First-principles data

O/Ru(0001) system after a total O₂ exposure of 30 L at T = 200 K by kinetic Monte Carlo on PET-MAD (a learned potential) => coverage of adsorbed oxygen 0.90 ML
O/Pd(111) system after a total O₂ exposure of 30 L at T = 200 K by kinetic Monte Carlo on the mean of r2SCAN and BEEF-vdW => coverage of adsorbed oxygen 0.21 ML
O/Rh(111) system after a total O₂ exposure of 100 L at T = 600 K by kinetic Monte Carlo on the mean of r2SCAN and BEEF-vdW => coverage of adsorbed oxygen 0.52 ML
surface oxygen on a monolayer Ru film on Re(0001) after 1000 × 10⁻⁶ Torr·s of O₂ at 250 K by kinetic Monte Carlo on BEEF-vdW (VASP) => coverage of adsorbed oxygen 0.72 ML
O/Zr(0001) system after a total O₂ exposure of 13.2 L at T = 300 K by kinetic Monte Carlo on BEEF-vdW (VASP) => coverage of adsorbed oxygen 0.89 ML
O/Os(0001) system after a total O₂ exposure of 100 L at T = 300 K by kinetic Monte Carlo on r2SCAN (VASP) => coverage of adsorbed oxygen 0.59 ML
oxygen on a monolayer of Rh on Ir(111), after 10 L of O2 at 450 K by kinetic Monte Carlo on r2SCAN (our DFT code) => coverage of adsorbed oxygen 0.24 ML
O/Mo(110) system after a total O₂ exposure of 56 L at T = 300 K by kinetic Monte Carlo on r2SCAN (VASP, runs: 64) => coverage of adsorbed oxygen 0.65 ML
surface oxygen on a monolayer Mo film on W(110) after 10 × 10⁻⁶ Torr·s of O₂ at 300 K by kinetic Monte Carlo on the mean of r2SCAN and BEEF-vdW => coverage of adsorbed oxygen 0.64 ML
O/Ni(111) system after a total O₂ exposure of 30 L at T = 400 K by kinetic Monte Carlo on BEEF-vdW (VASP) => coverage of adsorbed oxygen 0.24 ML
oxygen on Pt(111), after 1 L of O2 at 400 K by kinetic Monte Carlo on r2SCAN (VASP) => coverage of adsorbed oxygen 0.01 ML
O/Nb(110) system after a total O₂ exposure of 100 L at T = 350 K by kinetic Monte Carlo on PET-MAD (a learned potential) => coverage of adsorbed oxygen 0.89 ML
O/W(110) system after a total O₂ exposure of 17 L at T = 350 K by kinetic Monte Carlo on r2SCAN (VASP) => coverage of adsorbed oxygen 0.34 ML
oxygen on Ir(111), after 30 L of O2 at 200 K by kinetic Monte Carlo on the mean of r2SCAN and BEEF-vdW => coverage of adsorbed oxygen 0.52 ML